First-principles data

Crystal & Case & Functional & Remark & Result \\
\hline
yttrium-doped wurtzite AlN (33.3% of cation sites) & stress-free, one quasi-random Al32Y16N48 cell, uniform polarization reversal through the layered hexagonal structure & HSE06 on r2SCAN+rVV10 geometries & - & calculated electronic band gap (at the transition state) 2.55 eV \\
wurtzite AlN doped with Mg on 12.5% of cation sites and charge-compensated by vacancies on 4.17% of the N sites & stress-free, one quasi-random Al42Mg6N46 cell & PBEsol & the same calculation in HSE06 missed its lab check & calculated electronic band gap (counting any defect levels) 0.85 eV \\
antipolar orthorhombic Pbca Hf$_{0.5}$Zr$_{0.5}$O$_{2}$ with a lanthanum cation fraction of 12.5% and a compensating oxygen-vacancy concentration of 3.12% of O sites & stress-free, one quasi-random Hf14Zr14La4O62 cell & HSE06 on r2SCAN+rVV10 geometries & not checked against measurements & calculated electronic band gap (counting any defect levels) 5.35 eV \\
wurtzite Al0.75Sc0.25N with La on 16.7% of the cation sites & stress-free, one quasi-random Al28Sc12La8N48 cell, lowest unconstrained path found for polarization reversal in 48 formula units & HSE06 on r2SCAN+rVV10 geometries & - & calculated electronic band gap (at the transition state) 3.15 eV \\
rock salt AlN with Dy on 33.3% of the cation sites & stress-free, one quasi-random Al32Dy16N48 cell & LDA & the same calculation in HSE06 missed its lab check; 4f levels left out & calculated electronic band gap (counting any defect levels) 1.39 eV \\
(010)-oriented 180° domain boundary in polar orthorhombic HfO$_{2}$, space group Pca2_1 & with the tetragonal pattern reversed and the polar layers shifted by half a cell, at +1% biaxial strain across the polar axis & HSE06 on r2SCAN+rVV10 geometries & not checked against measurements & calculated electronic band gap (of a single domain, on the supercell's k-mesh) 6.10 eV; calculated electronic band gap (with the walls, on the supercell's k-mesh) 5.39 eV; ΔE$_{v}$ (relative to single domain) 0.47 eV; conduction-band edge shift relative to a single domain -0.25 eV \\
perovskite-phase SrTiO$_{3}$ with Zr occupying 4 of the Ti sites in 8 formula units & one quasi-random cell, stress-free, space group Cc & DD-PBE0 on r2SCAN+rVV10 geometries & not checked against measurements & calculated electronic band gap 4.36 eV \\
ZrO$_{2}$ in the monoclinic P21/c structure, Sn content 3.12% of cation sites, uncompensated oxygen-vacancy content 3.12% of oxygen sites & stress-free, one quasi-random Zr31SnO62 cell & r2SCAN & not checked against measurements & calculated electronic band gap (counting any defect levels) 1.84 eV \\
w-SiC with a 180° domain wall on (10$\bar{1}$0) & the zigzag inversion boundary IDB*, at +2% biaxial strain across the polar axis & HSE06 on r2SCAN+rVV10 geometries & not checked against measurements; small changes of the gap are unreliable & calculated electronic band gap (of a single domain, on the supercell's k-mesh) 3.36 eV; calculated electronic band gap (with the walls, on the supercell's k-mesh) 3.28 eV; ΔE$_{v}$ (relative to single domain) 0.11 eV; conduction-band edge shift relative to a single domain 0.03 eV \\
yttrium-doped wurtzite AlN (8.33% of cation sites) & (0001) film at +3% biaxial strain, one quasi-random Al44Y4N48 cell & r2SCAN+rVV10 & the same calculation in HSE06 missed its lab check & calculated electronic band gap (counting any defect levels) 3.87 eV \\
t-phase HfO$_{2}$ (P42/nmc) with 50 cation % Zr filled layer by layer into adjacent cation planes stacked along [100] of the polar phase & stress-free, Hf16Zr16O64 cell & r2SCAN+rVV10 & - & calculated electronic band gap (counting any defect levels) 4.77 eV \\
Mg-doped monoclinic HfO$_{2}$ (P21/c) with Mg on 3.12% of cation sites and charge-compensating vacancies on 1.56% of O sites & clamped to the polar phase's (111) plane at +1% biaxial strain, in its own lowest orientation, one quasi-random Hf31MgO63 cell & HSE06 on r2SCAN+rVV10 geometries & not checked against measurements & calculated electronic band gap (counting any defect levels) 5.46 eV \\
(La, Nb) co-doped monoclinic ZrO$_{2}$ (P21/c) with 6.25% La and 6.25% Nb on the cation sites & clamped to the polar phase's (001) plane at +2% biaxial strain, in its own lowest orientation, one quasi-random Zr28La2Nb2O64 cell & HSE06 on r2SCAN+rVV10 geometries & not checked against measurements & calculated electronic band gap (counting any defect levels) 4.57 eV \\
Mg-doped monoclinic Hf$_{0.5}$Zr$_{0.5}$O$_{2}$ (P21/c) with Mg on 9.38% of cation sites and charge-compensating vacancies on 4.69% of O sites & stress-free, one quasi-random Zr15Hf14Mg3O61 cell & HSE06 on r2SCAN+rVV10 geometries & not checked against measurements & calculated electronic band gap (counting any defect levels) 5.26 eV \\
(010)-oriented 180° domain boundary in polar orthorhombic ZrO$_{2}$, space group Pca2_1 & with the tetragonal pattern reversed and the polar layers in register, which is locally Pbca, at +2% biaxial strain across the polar axis & r2SCAN+rVV10 & not checked against measurements & calculated electronic band gap (of a single domain, on the supercell's k-mesh) 4.40 eV; calculated electronic band gap (with the walls, on the supercell's k-mesh) 4.24 eV; ΔE$_{v}$ (relative to single domain) -0.01 eV; conduction-band edge shift relative to a single domain -0.17 eV \\
polar orthorhombic (Pca21) ZrO2 with Sn on 3.12% of the cation sites and uncompensated vacancies on 1.56% of the O sites & stress-free, one quasi-random Zr31SnO63 cell, uniform polarization reversal with the polar and spacer layers swapping roles & HSE06 on r2SCAN+rVV10 geometries & - & calculated electronic band gap (at the transition state) 3.70 eV \\
wurtzite Ga0.75Sc0.25N with Al on 25% of the cation sites & stress-free, one quasi-random Ga24Sc12Al12N48 cell, lowest unconstrained path found for polarization reversal in 48 formula units & HSE06 on r2SCAN+rVV10 geometries & - & calculated electronic band gap (at the transition state) 3.77 eV \\
polar o-HfO$_{2}$ co-doped on the cation sublattice with La (3.12%) and Ta (3.12%) & stress-free, one quasi-random Hf30LaTaO64 cell, lowest unconstrained path found for polarization reversal in 32 formula units & HSE06 on r2SCAN+rVV10 geometries & - & calculated electronic band gap (at the transition state) 5.33 eV \\
a (100) superlattice of rutile TiO2 and SnO2 & 1 and 3 cation planes in turn, stress-free, space group P2 & HSE06 on r2SCAN+rVV10 geometries & not checked against measurements & calculated electronic band gap 3.51 eV \\
polar orthorhombic (Pca2_1) ZrO$_{2}$, Mo on 6.25% of cation sites, compensating cation vacancies on 3.12% of cation sites & stress-free, one quasi-random Zr29Mo2O64 cell, uniform polarization reversal through the tetragonal structure & HSE06 on r2SCAN+rVV10 geometries & - & calculated electronic band gap (at the transition state) 3.25 eV \\
monoclinic (P21/c) HfO2 with Y on 12.5% of the cation sites, Si on 6.25% of the cation sites and compensating vacancies on 3.12% of the O sites & stress-free, one quasi-random Hf26Y4Si2O62 cell & r2SCAN & not checked against measurements & calculated electronic band gap (counting any defect levels) 4.25 eV \\
P42/nmc-phase HfO$_{2}$ whose cation sites are 3.12% Sr and whose O sites are 1.56% vacant, the vacancies compensating the dopant & clamped to the polar phase's (001) plane at -2% biaxial strain, in its own lowest orientation, one quasi-random Hf31SrO63 cell & r2SCAN+rVV10 & not checked against measurements; the tetragonal cell is distorted, and is tetragonal only on average & calculated electronic band gap (counting any defect levels) 4.82 eV \\
silicon-doped tetragonal-phase ZrO$_{2}$ (P42/nmc), doping level 6.25% of cation sites & clamped to the polar phase's (001) plane at -1% biaxial strain, in its own lowest orientation, one quasi-random Zr30Si2O64 cell & HSE06 on r2SCAN+rVV10 geometries & not checked against measurements; the tetragonal cell is distorted, and is tetragonal only on average & calculated electronic band gap (counting any defect levels) 5.82 eV \\
wurtzite Al$_{0.67}$Sc$_{0.33}$N doped with O (12.5% of anion sites), charge-compensated by cation vacancies (4.17% of cation sites) & stress-free, one quasi-random Al30Sc16N42O6 cell & HSE06 on r2SCAN+rVV10 geometries & this method missed its lab check & calculated electronic band gap (counting any defect levels) 4.50 eV \\